DFT results

compound; space group; system; method; remark; result
Nb₃HfC₄; Pm-3m, cubic; Si at an interstitial site (Siᵢ); r2SCAN meta-GGA; -; "volume occupied by a single inserted Si atom 18.4 Å³; M_tot(host cell + one Si atom) − M_tot(host cell) 0.00 Bohr magnetons"
AlRuO4; P21/c; interstitial Si; r2SCAN meta-GGA; -; "volume occupied by a single inserted Si atom 13.3 Å³; M_tot(host cell + one Si atom) − M_tot(host cell) 0.00 Bohr magnetons"
gadolinium pyrosilicate (Gd₂Si₂O₇); P2₁/c, monoclinic; Si interstitial (Siᵢ); r2SCAN meta-GGA; -; "volume occupied by a single inserted Si atom 29.7 Å³; M_tot(host cell + one Si atom) − M_tot(host cell) 0.00 Bohr magnetons"
monoclinic Ni₄B₃; -; Si at an interstitial site (Siᵢ); r2SCAN meta-GGA; with one B atom pushed out of its site; volume occupied by a single inserted Si atom 15.6 Å³
Zn₂HgO₃; Fdd2, orthorhombic; Si at an interstitial site (Siᵢ); r2SCAN meta-GGA; -; "volume occupied by a single inserted Si atom 28.7 Å³; M_tot(host cell + one Si atom) − M_tot(host cell) 0.00 Bohr magnetons"
CuAg₂SbTe₄; I-42m, tetragonal; Si at an interstitial site (Siᵢ); r2SCAN+rVV10; -; "volume occupied by a single inserted Si atom -4.6 Å³; M_tot(host cell + one Si atom) − M_tot(host cell) 0.00 Bohr magnetons"
Ni₇Ti₃; C2/m, monoclinic; Si at an interstitial site (Siᵢ); r2SCAN meta-GGA; -; "volume occupied by a single inserted Si atom 17.7 Å³; M_tot(host cell + one Si atom) − M_tot(host cell) 0.00 Bohr magnetons"
ordered Hg₀.₂Cd₀.₈Te; R3m, rhombohedral; Si at an interstitial site (Siᵢ); r2SCAN+rVV10; -; "volume occupied by a single inserted Si atom 14.5 Å³; M_tot(host cell + one Si atom) − M_tot(host cell) 0.00 Bohr magnetons"
AlNi₆Ta; P6₃/mmc, hexagonal; Si at an interstitial site (Siᵢ); r2SCAN meta-GGA; -; "volume occupied by a single inserted Si atom 19.2 Å³; M_tot(host cell + one Si atom) − M_tot(host cell) 0.00 Bohr magnetons"